ordered ZnS0.5Te0.5 in P-4m2, tetragonal, +1.5% biaxial strain in the (001) plane | PBEsol | B_0 59 GPa